Calculated properties

C16H15NOS (Cc) by r²SCAN+rVV10 => electron mass (along c) 1.6 m_e, electron mass (along b) 35 m_e
WO(P2O7) (Pnma) by r²SCAN+rVV10 => electron mass (along b) 0.49 m_e, electron mass (along c) 25 m_e
Mn2SeBr2 (R-3m) by r²SCAN+rVV10 => electron mass (in the ab plane) 0.93 m_e
CdSe2O5 (C2/c) by DFT (r2SCAN) => electron mass (along b) 0.70 m_e, electron mass (at 19° from a) 1.5 m_e, electron mass (at 19° from the normal to the ab plane) 6.0 m_e
C10H10N4 (P-1) by r²SCAN+rVV10 => electron mass (at 24° from [1−10]) 2.6 m_e, electron mass (at 9° from [110]) 4.3 m_e, electron mass (at 18° from the normal to the ab plane) 6.2 m_e
BiIn2AlSe6 (C2/c) by r²SCAN+rVV10 => electron mass (along b) 0.30 m_e, electron mass (at 2° from c) 0.31 m_e, electron mass (at 2° from the normal to the bc plane) 3.2 m_e
HgNpGeI6 (P312) by r²SCAN+rVV10 => electron mass (in the ab plane) 17 m_e, electron mass (along c) 20 m_e
KVO2(SO4) (P212121) by DFT (r2SCAN) => electron mass (along a) 0.61 m_e